First-principles data

1. LiTl2CuSiTe4 (space group Cm): HSE06 with spin-orbit coupling offset of the lowest direct bandgap above the fundamental bandgap (HSE06 hybrid functional with spin–orbit interaction) 0.00 eV, E_g(HSE06) − E_g(HSE06+SOC) 0.34 eV
2. CsSrBi (space group Pnma): HSE06 with spin-orbit coupling offset of the lowest direct bandgap above the fundamental bandgap (HSE06 hybrid functional with spin–orbit interaction) 0.01 eV, E_g(HSE06) − E_g(HSE06+SOC) 0.34 eV
3. TiNb3O6 (space group R-3): HSE06 with spin-orbit coupling offset of the lowest direct bandgap above the fundamental bandgap (HSE06 hybrid functional with spin–orbit interaction) 0.18 eV, E_g(HSE06) − E_g(HSE06+SOC) 0.01 eV
4. ZnIn2As2Te (space group Pmn2_1): HSE06 with spin-orbit coupling offset of the lowest direct bandgap above the fundamental bandgap (HSE06 hybrid functional with spin–orbit interaction) 0.00 eV, E_g(HSE06) − E_g(HSE06+SOC) 0.16 eV
5. CdTe (space group P-3m1): HSE06 with spin-orbit coupling offset of the lowest direct bandgap above the fundamental bandgap (HSE06 hybrid functional with spin–orbit interaction) 0.05 eV, E_g(HSE06) − E_g(HSE06+SOC) 0.26 eV
6. BiPa2S6 (space group P-3): HSE06 with spin-orbit coupling offset of the lowest direct bandgap above the fundamental bandgap (HSE06 hybrid functional with spin–orbit interaction) 0.05 eV, E_g(HSE06) − E_g(HSE06+SOC) -0.15 eV
7. Pd3Al2S6 (space group Im-3m): HSE06 with spin-orbit coupling offset of the lowest direct bandgap above the fundamental bandgap (HSE06 hybrid functional with spin–orbit interaction) 0.19 eV, E_g(HSE06) − E_g(HSE06+SOC) 0.01 eV
8. HgBH4 (space group P42/mnm): HSE06 with spin-orbit coupling offset of the lowest direct bandgap above the fundamental bandgap (HSE06 hybrid functional with spin–orbit interaction) 0.21 eV, E_g(HSE06) − E_g(HSE06+SOC) -0.01 eV
9. Ba2HgAs2 (space group Ibam): HSE06 with spin-orbit coupling offset of the lowest direct bandgap above the fundamental bandgap (HSE06 hybrid functional with spin–orbit interaction) 0.26 eV, E_g(HSE06) − E_g(HSE06+SOC) 0.09 eV
10. Cu2CdGeTeSe3 (space group Cm): HSE06 with spin-orbit coupling offset of the lowest direct bandgap above the fundamental bandgap (HSE06 hybrid functional with spin–orbit interaction) 0.00 eV, E_g(HSE06) − E_g(HSE06+SOC) 0.12 eV
11. PdSiS3 (space group Pmma): HSE06 with spin-orbit coupling offset of the lowest direct bandgap above the fundamental bandgap (HSE06 hybrid functional with spin–orbit interaction) 0.40 eV, E_g(HSE06) − E_g(HSE06+SOC) -0.01 eV
12. Ba3Sr2Pb2Te4 (space group R-3m): HSE06 with spin-orbit coupling offset of the lowest direct bandgap above the fundamental bandgap (HSE06 hybrid functional with spin–orbit interaction) 0.08 eV, E_g(HSE06) − E_g(HSE06+SOC) -0.26 eV, non-SOC HSE06 bandgap 0.00 eV